Simulation summary

Task: estimate the MS0 result for AlIrO4 (space group No. 65).
Answer: N(E) within ~0.2 eV of E_F 0.385 states/eV per atom

Q: What does DFT-r2SCAN give for Bi3Pb2Zn2As (space group No. 5)?
A: The N(E) within ~0.2 eV of E_F is 0.133 states/eV per atom.

Task: estimate the DFT (LDA) result for PbGeTe4 (space group No. 97) ((001) biaxial strain, ε = -0.5%).
Answer: N(E) within ~0.2 eV of E_F 0.244 states/eV per atom, total energy per atom referenced to zero strain 0.471 meV/atom and average in-plane stress (σ_xx + σ_yy)/2 (tensile > 0) -0.458 GPa

Q: What does PBEsol+SOC give for PbFe3Si2 (space group No. 187)?
A: The N(E) within ~0.2 eV of E_F is 0.935 states/eV per atom, the largest on-site spin moment is 1.597 μ_B and the magnitude of the largest atomic orbital magnetic moment is 0.047 μ_B.

Task: estimate the r2SCAN+rVV10 result for Cu3Ir (space group No. 221) (remark: doubtful).
Answer: N(E) within ~0.2 eV of E_F 0.685 states/eV per atom

Q: What does rSCAN give for InAg2Ca (space group No. 225) (at 6 gigapascals)?
A: The N(E) within ~0.2 eV of E_F is 0.402 states/eV per atom and the average Fermi velocity is 8.273 10⁵ m/s.

Q: What does DFT-PBEsol give for BaP (space group No. 187) (in the unit cell of CaP)?
A: The N(E) within ~0.2 eV of E_F is 0.665 states/eV per atom and the average Fermi velocity is 2.534 10⁵ m/s.

Task: estimate the HISS+SOC result for BaGe2Sn3 (space group No. 191) (remark: doubtful: the k-mesh, or the interpolation on it, may be too coarse).
Answer: N(E) within ~0.2 eV of E_F 0.483 states/eV per atom

Task: estimate the DFT-r2SCAN result for CuPt6Sc (space group No. 123).
Answer: N(E) within ~0.2 eV of E_F 0.891 states/eV per atom

Q: What does AM05 give for MoCr3Nb2 (space group No. 166) ((0001) biaxial strain, ε = +1%)?
A: The N(E) within ~0.2 eV of E_F is 1.240 states/eV per atom.

Q: What does DFT-HSE06 give for ZnAuHf (space group No. 187)?
A: The N(E) within ~0.2 eV of E_F is 0.479 states/eV per atom and the average Fermi velocity is 6.433 10⁵ m/s.

Task: estimate the DFT-HSE06 result for Ag3Bi (space group Pmmn) (on the lattice of Ag3Sb).
Answer: N(E) within ~0.2 eV of E_F 0.212 states/eV per atom

Task: estimate the optB86b-vdW result for ZnPd3 (space group No. 187).
Answer: N(E) within ~0.2 eV of E_F 0.957 states/eV per atom and average Fermi velocity 3.511 10⁵ m/s

Task: estimate the r2SCAN+D3(BJ)-ATM result for AuPtRuV (space group No. 47) ((100) biaxial strain, ε = +1.5%) (remark: doubtful).
Answer: N(E) within ~0.2 eV of E_F 0.742 states/eV per atom, average Fermi velocity 3.269 10⁵ m/s, spin polarization around the Fermi energy 72.65 %, largest on-site spin moment 1.658 μ_B, total energy per atom referenced to zero strain 5.529 meV/atom and average in-plane stress (σ_xx + σ_yy)/2 (tensile > 0) 3.904 GPa

Q: What does DFT-HSE06 give for NiIr2 (space group No. 71)?
A: The N(E) within ~0.2 eV of E_F is 0.797 states/eV per atom and the average Fermi velocity is 4.827 10⁵ m/s.

Task: estimate the r2SCAN+SOC result for A15 AuTa3 ((001) biaxial strain, ε = +1%).
Answer: N(E) within ~0.2 eV of E_F 1.284 states/eV per atom, total energy per atom referenced to zero strain 4.984 meV/atom and average in-plane stress (σ_xx + σ_yy)/2 (tensile > 0) 4.504 GPa